Calculated properties

With r2SCAN+rVV10, we obtain for free-standing wz-AlN(0001) (bulk space group P6_3mc, thickness of 6 cation layers) (2×2 cell, adsorbates: NH2⁻ (positive face) and H⁺ (negative face), coverage 3 per 33 Å² on each face) (remark: not checked against measurements) a cation interlayer relaxation Δd_1,2 vs. bulk (counted from the P+ surface) of 0.5 %, a cation interlayer relaxation Δd_2,3 vs. bulk (counted from the P+ surface) of 0.4 %, a cation interlayer relaxation Δd_3,4 vs. bulk (counted from the P+ surface) of 0.4 %, a cation interlayer relaxation Δd_4,5 vs. bulk (counted from the P+ surface) of 0.4 % and a cation interlayer relaxation Δd_5,6 vs. bulk (counted from the P+ surface) of 0.6 %. Calculations on a freestanding (001)-oriented monoclinic HfO2 (P21/c) thin film with a thickness of 4 cation layers (exchange of one O for 2 F on both faces, 2 per face per 26 Å² cell) with r2SCAN+rVV10 (remark: not checked against measurements) yield a percentage change from bulk in the separation of cation layers 1 and 2 (labelled from the surface inwards, mean of upper and lower faces) of 1.7 % and a percentage change from bulk in the separation of cation layers 2 and 3 (labelled from the surface inwards, mean of upper and lower faces) of 0.2 %. Calculations on a freestanding Al2O3 thin film with (001) surfaces and 6 cation layers derived from the bulk θ structure (C2/m) (3 H2O adsorbed per side per 34 Å², (2×1) surface unit cell, indices of the 11.8 × 2.9 × 5.6 Å bulk cell) with r2SCAN+rVV10 (remark: not checked against measurements; some molecules are loosely bound and turn easily; sensitive to the arrangement of H) yield an interlayer relaxation between cation layers 1 and 2 relative to the bulk (numbered from the surface with the higher vacuum level) of 0.2 %, an interlayer relaxation between cation layers 2 and 3 relative to the bulk (numbered from the surface with the higher vacuum level) of 0.1 %, an interlayer relaxation between cation layers 3 and 4 relative to the bulk (numbered from the surface with the higher vacuum level) of 0.0 %, an interlayer relaxation between cation layers 4 and 5 relative to the bulk (numbered from the surface with the higher vacuum level) of 0.1 % and an interlayer relaxation between cation layers 5 and 6 relative to the bulk (numbered from the surface with the higher vacuum level) of 0.2 %. With r2SCAN+rVV10, we obtain for a free-standing (110) film of 6 cation layers cut from tetragonal (P42/nmc) ZrO2 (indexed on a 3.6 × 3.6 × 5.2 Å cell, at +1.5% biaxial strain, bare, held to its symmetry) (remark: this method missed its lab check; keeps its phase only while its symmetry is held) a percentage change from bulk in the separation of cation layers 1 and 2 (labelled from the surface inwards, mean of upper and lower faces) of 2.2 %, a percentage change from bulk in the separation of cation layers 2 and 3 (labelled from the surface inwards, mean of upper and lower faces) of 1.2 % and a percentage change from bulk in the separation of cation layers 3 and 4 (labelled from the surface inwards, mean of upper and lower faces) of 0.8 %. With r2SCAN+rVV10, we obtain for a freestanding 6-cation-layer (001) slab cleaved from bulk C2/m β-Ga2O3 (hkl relative to a 12.2 Å × 3.0 Å × 5.8 Å cell, unpassivated) (remark: this method missed its lab check) a percentage change from bulk in the separation of cation layers 1 and 2 (labelled from the surface inwards, mean of upper and lower faces) of 1.5 %, a percentage change from bulk in the separation of cation layers 2 and 3 (labelled from the surface inwards, mean of upper and lower faces) of 2.0 % and a percentage change from bulk in the separation of cation layers 3 and 4 (labelled from the surface inwards, mean of upper and lower faces) of -0.2 %. Calculations on a free-standing (110) film of 10 cation layers cut from polar orthorhombic (Pca21) Hf0.5Zr0.5O2 (polar axis c, Hf and Zr in alternate planes, bare) with r2SCAN+rVV10 (remark: this method missed its lab check) yield a percentage change from bulk in the separation of cation layers 1 and 2 (labelled from the surface inwards, mean of upper and lower faces) of -17.4 %, a percentage change from bulk in the separation of cation layers 2 and 3 (labelled from the surface inwards, mean of upper and lower faces) of 7.7 %, a percentage change from bulk in the separation of cation layers 3 and 4 (labelled from the surface inwards, mean of upper and lower faces) of -5.0 %, a percentage change from bulk in the separation of cation layers 4 and 5 (labelled from the surface inwards, mean of upper and lower faces) of 2.0 % and a percentage change from bulk in the separation of cation layers 5 and 6 (labelled from the surface inwards, mean of upper and lower faces) of -2.2 %. Calculations on a freestanding anatase (I41/amd) TiO2 (110) slab with 12 cation layers (adsorbate density 1 H2O/25 Å² on each face) with r2SCAN+rVV10 (remark: not checked against measurements) yield a percentage change from bulk in the separation of cation layers 1 and 2 (labelled from the surface inwards, mean of upper and lower faces) of -10.3 %, a percentage change from bulk in the separation of cation layers 2 and 3 (labelled from the surface inwards, mean of upper and lower faces) of 5.2 %, a percentage change from bulk in the separation of cation layers 3 and 4 (labelled from the surface inwards, mean of upper and lower faces) of -3.8 %, a percentage change from bulk in the separation of cation layers 4 and 5 (labelled from the surface inwards, mean of upper and lower faces) of 2.9 %, a percentage change from bulk in the separation of cation layers 5 and 6 (labelled from the surface inwards, mean of upper and lower faces) of -2.6 % and a percentage change from bulk in the separation of cation layers 6 and 7 (labelled from the surface inwards, mean of upper and lower faces) of 2.4 %. With r2SCAN+rVV10, we obtain for a Pbcn GeO2 (100) slab model (α-PbO2 prototype, 4 cation layers, no substrate) (hkl relative to a 4.3 Å × 5.3 Å × 4.8 Å cell, unpassivated) (remark: this method missed its lab check) a percentage change from bulk in the separation of cation layers 1 and 2 (labelled from the surface inwards, mean of upper and lower faces) of -1.6 % and a percentage change from bulk in the separation of cation layers 2 and 3 (labelled from the surface inwards, mean of upper and lower faces) of -0.5 %. With r2SCAN+rVV10, we obtain for an unsupported 6-cation-layer slab model of the rutile (P42/mnm) SnO2 (100) surface (-2% in-plane biaxial strain, unpassivated) (remark: this method missed its lab check) a percentage change from bulk in the separation of cation layers 1 and 2 (labelled from the surface inwards, mean of upper and lower faces) of 0.7 %, a percentage change from bulk in the separation of cation layers 2 and 3 (labelled from the surface inwards, mean of upper and lower faces) of 0.2 % and a percentage change from bulk in the separation of cation layers 3 and 4 (labelled from the surface inwards, mean of upper and lower faces) of 0.2 %. With r2SCAN+rVV10, we obtain for an isolated MgO(110) slab of 10 cation planes built from the B1 (Fm-3m) phase (2×2 cell, with 1 × (O replaced by 2 F) on each face per 50 Å² cell) (remark: not checked against measurements) a percentage change from bulk in the separation of cation layers 1 and 2 (labelled from the surface inwards, mean of upper and lower faces) of -6.7 %, a percentage change from bulk in the separation of cation layers 2 and 3 (labelled from the surface inwards, mean of upper and lower faces) of 3.3 %, a percentage change from bulk in the separation of cation layers 3 and 4 (labelled from the surface inwards, mean of upper and lower faces) of -1.0 %, a percentage change from bulk in the separation of cation layers 4 and 5 (labelled from the surface inwards, mean of upper and lower faces) of 0.5 % and a percentage change from bulk in the separation of cation layers 5 and 6 (labelled from the surface inwards, mean of upper and lower faces) of -0.2 %. With r2SCAN+rVV10, we obtain for a free-standing (11-20) film of 10 cation layers cut from wurtzite (P63mc) ZnO (with 1 HCl taken up on each face per 29 Å² cell) (remark: not checked against measurements) a percentage change from bulk in the separation of cation layers 1 and 2 (labelled from the surface inwards, mean of upper and lower faces) of -2.1 %, a percentage change from bulk in the separation of cation layers 2 and 3 (labelled from the surface inwards, mean of upper and lower faces) of 0.1 %, a percentage change from bulk in the separation of cation layers 3 and 4 (labelled from the surface inwards, mean of upper and lower faces) of 0.1 %, a percentage change from bulk in the separation of cation layers 4 and 5 (labelled from the surface inwards, mean of upper and lower faces) of -0.1 % and a percentage change from bulk in the separation of cation layers 5 and 6 (labelled from the surface inwards, mean of upper and lower faces) of 0.2 %.